Compound & Case & Method & Remark & Result \\
\hline
monoclinic (P21/c) HfO2 with uncompensated vacancies on 4.69% of the O sites & stress-free, Hf32O61 cell & r2SCAN & not checked against measurements & calculated energy band gap (counting any defect levels) 1.23 eV \\
polar Pca2₁ phase of Hf$_{0.5}$Zr$_{0.5}$O$_{2}$ with 6.25 cat.% Ti & epitaxial constraint: polar phase (111), biaxial strain +1%, orientation of lowest energy for this phase, 1 SQS, Hf$_{15}$Zr$_{15}$Ti$_{2}$O$_{64}$ & PBEsol & not checked against measurements & calculated energy band gap (counting any defect levels) 3.00 eV \\
wurtzite Ga0.75Sc0.25N with Y on 8.33% of the cation sites & stress-free, one quasi-random Ga32Sc12Y4N48 cell, lowest unconstrained path found for polarization reversal in 48 formula units & HSE06 on r²SCAN+rVV10 geometries & - & calculated energy band gap (at the transition state) 3.16 eV \\
perovskite phase of CaTiO$_{3}$ & (111) epitaxial film at a biaxial misfit strain of -2%, P21/c phase & DD-PBE0 on r²SCAN+rVV10 geometries & not checked against measurements & calculated energy band gap 3.87 eV \\
ZrO$_{2}$ in the tetragonal P42/nmc phase with 6.25% germanium substitution on the cation sublattice & epitaxial constraint: polar phase (111), biaxial strain +2%, orientation of lowest energy for this phase, 1 SQS, Zr$_{30}$Ge$_{2}$O$_{64}$ & LDA & not checked against measurements; the tetragonal cell is distorted, and is tetragonal only on average & calculated energy band gap (counting any defect levels) 4.12 eV \\
tetragonal (P42/nmc) ZrO2 with N on 3.12% of the anion sites and compensating vacancies on 1.56% of the O sites & clamped to the polar phase's (111) plane at 0% biaxial strain, in its own lowest orientation, Zr32O61N2 cell & r2SCAN & not checked against measurements & calculated energy band gap (counting any defect levels) 4.01 eV \\
o-Hf$_{0.5}$Zr$_{0.5}$O$_{2}$ (Pca2₁, polar) & (111) epitaxial film, biaxial strain of +1%, alloy modelled by one Hf$_{16}$Zr$_{16}$O$_{64}$ SQS, spatially uniform switching where the spacer layers turn polar and the polar layers turn into spacers & HSE06 on r²SCAN+rVV10 geometries & another path to the same state is lower & calculated energy band gap (at the transition state) 6.23 eV \\
Lu- and Ta-codoped o-ZrO$_{2}$ (Pca2₁), Lu at 6.25% and Ta at 6.25% of the cation sublattice & 0 GPa, Zr$_{28}$Lu$_{2}$Ta$_{2}$O$_{64}$ quasirandom supercell, single configuration & HSE06 & not checked against measurements & calculated energy band gap (counting any defect levels) 5.32 eV \\
polar orthorhombic (Pca21) Hf0.25Zr0.75O2 with uncompensated vacancies on 1.56% of the O sites & stress-free, one quasi-random Zr24Hf8O63 cell, uniform polarization reversal through the tetragonal structure & HSE06 on r²SCAN+rVV10 geometries & - & calculated energy band gap (at the transition state) 2.30 eV \\
tetragonal (P42/nmc) Hf0.5Zr0.5O2 with Sr on 6.25% of the cation sites and compensating vacancies on 3.12% of the O sites & clamped to the polar phase's (001) plane at -2% biaxial strain, in its own lowest orientation, one quasi-random Hf15Zr15Sr2O62 cell & r²SCAN+rVV10 & not checked against measurements; the tetragonal cell is distorted, and is tetragonal only on average & calculated energy band gap (counting any defect levels) 4.35 eV \\
rs-Al$_{0.67}$Sc$_{0.33}$N with 2.08 cation% In & 0 GPa, Al$_{31}$Sc$_{16}$InN$_{48}$ quasirandom supercell, single configuration & HSE06 on r²SCAN+rVV10 geometries & this method missed its lab check & calculated energy band gap (counting any defect levels) 2.63 eV \\
Y- and Ta-codoped o-Hf$_{0.5}$Zr$_{0.5}$O$_{2}$ (Pca2₁), Y at 12.5% and Ta at 12.5% of the cation sublattice & unstressed, one Hf$_{12}$Zr$_{12}$Y$_{4}$Ta$_{4}$O$_{64}$ SQS, uniform polarization inversion, polar → tetragonal → reversed polar & HSE06 on r²SCAN+rVV10 geometries & - & calculated energy band gap (at the transition state) 5.43 eV \\